First-principles data

According to ωB97M-V without VV10//ωB97X-D3(BJ), gaseous Al(dmae) (name: (2-dimethylaminoethoxo)aluminium) has a permanent dipole moment (PDM) of 4.94 D.
According to ωB97M-V without VV10//ωB97X-D3(BJ), gaseous PH2(tBu) (name: (tert-butyl)phosphine) has a permanent dipole moment (PDM) of 1.20 D.
According to ωB97M-V without VV10//ωB97X-D3(BJ), gaseous SnMe3(NHtBu) (name: (tert-butylamido)trimethyltin) has a permanent dipole moment (PDM) of 0.68 D.
At the PBE0-D3(BJ) level, gaseous [InMe2Br]2 shows a dipole moment of the molecule, μ of 0.00 D, an E(HOMO) of -7.36 eV, a calculated frontier orbital energy gap of 6.61 eV, a zero point energy of 379.7 kJ/mol, a standard molar entropy S°_m(298 K) of 579 J/(mol K) and a wavenumber of the strongest IR-active mode in the harmonic approximation of 749 cm-1.
According to ωB97X-D3(BJ), gaseous IrH(acac)I(CO)2 (acac: acetylacetonate) has an electric dipole magnitude of 4.42 D.
According to scalar-relativistic r²SCAN, an isolated Br⁰–Cd⁰ atom pair (sign convention: + for a positive Cd end, state: lowest found) has a dipole moment at R = 0.7 Å of -1.68 D, a dipole moment at R = 0.8 Å of -1.60 D, a dipole moment at R = 0.9 Å of -1.31 D, a dipole moment at R = 1 Å of -1.19 D, a dipole moment at R = 1.1 Å of -0.99 D and a dipole moment at R = 1.2 Å of -0.79 D.
At the ωB97M-V without VV10//ωB97X-D3(BJ) level, gaseous ZnMePh (name: methyl(phenyl)zinc) shows a permanent dipole moment (PDM) of 0.19 D.
According to scalar-relativistic r²SCAN, an isolated pair of neutral Ar and Ga atoms (lowest electronic state found, positive if the Ga end is positive) has a dipole moment at R = 0.2 Å of 0.18 D, a dipole moment at R = 0.25 Å of -0.19 D, a dipole moment at R = 0.3 Å of -1.29 D, a dipole moment at R = 0.35 Å of -3.72 D, a dipole moment at R = 0.4 Å of -3.82 D and a dipole moment at R = 0.45 Å of -5.07 D.
At the ωB97X-D3(BJ) level, gaseous Ta(CH3)4Cl shows an electric dipole magnitude of 1.92 D.
According to PBE0-D3(BJ), gaseous [In(SiH3)3]2 has a dipole moment of the molecule, μ of 1.36 D, an E(HOMO) of -7.03 eV, a calculated frontier orbital energy gap of 5.21 eV, a zero point energy of 383.2 kJ/mol, a standard molar entropy S°_m(298 K) of 682 J/(mol K) and a wavenumber of the strongest IR-active mode in the harmonic approximation of 832 cm-1.
At the rev-vdW-DF2 level, gaseous Ti2(C4H10Se2)Cl8 (C4H10Se2 has SMILES CC[Se][Se]CC) (from the crystal with space group P3121, 3 formula units per primitive cell) shows a magnitude of the molecular dipole of 8.00 D, a lowest vibrational frequency in the harmonic approximation of 21 cm-1, an average titanium–chlorine bond length of 2.321 Å and an average titanium–selenium bond length of 2.878 Å.
At the ωB97M-V without VV10//ωB97X-D3(BJ) level, gaseous IrCp(CO)(py) (name: carbonyl(cyclopentadienyl)(pyridine)iridium) shows a permanent dipole moment (PDM) of 5.53 D.
At the ωB97M-V without VV10//ωB97X-D3(BJ) level, gaseous GaS (name: gallium monosulfide) shows a permanent dipole moment (PDM) of 3.49 D.
According to PBE0-D3(BJ), gaseous Al(NMe2)(OiPr)2 has a dipole moment of the molecule, μ of 1.03 D, an E(HOMO) of -6.17 eV, a calculated frontier orbital energy gap of 5.84 eV, a zero point energy of 734.5 kJ/mol, a standard molar entropy S°_m(298 K) of 548 J/(mol K) and a wavenumber of the strongest IR-active mode in the harmonic approximation of 1213 cm-1.
At the ωB97X-D3(BJ) level, gaseous WO2(NH2NH)Cl shows an electric dipole magnitude of 6.42 D.
According to ωB97M-V without VV10//ωB97X-D3(BJ), gaseous SnCl2(NH2)2 (name: diamidodichlorotin) has a permanent dipole moment (PDM) of 1.76 D.
At the ωB97M-V without VV10//ωB97X-D3(BJ) level, gaseous Pd(allyl)(NH2) (name: (allyl)(amido)palladium) shows a permanent dipole moment (PDM) of 2.25 D.
At the ωB97X-D3(BJ) level, gaseous Ga(SiH3)F2 shows an electric dipole magnitude of 3.57 D.
At the ωB97M-V without VV10//ωB97X-D3(BJ) level, gaseous TaCpCl4 (name: tetrachloro(cyclopentadienyl)tantalum) shows a permanent dipole moment (PDM) of 6.00 D.
At the ωB97M-V without VV10//ωB97X-D3(BJ) level, gaseous InH(NH2)2 (name: diamidohydridoindium) shows a permanent dipole moment (PDM) of 1.08 D.
At the ωB97X-D3(BJ) level, gaseous Si(NH2)3(OCH3) shows an electric dipole magnitude of 1.19 D.
According to scalar-relativistic r²SCAN, an isolated I⁰–Hf⁰ atom pair (sign convention: + for a positive Hf end, state: lowest found) has a dipole moment at R = 0.9 Å of -1.00 D, a dipole moment at R = 1 Å of -0.92 D, a dipole moment at R = 1.1 Å of -0.64 D, a dipole moment at R = 1.2 Å of -1.17 D, a dipole moment at R = 1.3 Å of -0.79 D and a dipole moment at R = 1.4 Å of -0.41 D.
According to ωB97X-D3(BJ), gaseous BCl2OOH has an electric dipole magnitude of 1.96 D.
According to ωB97X-D3(BJ), gaseous Pt(CH2CHCH2)(NH2NH) has an electric dipole magnitude of 2.65 D.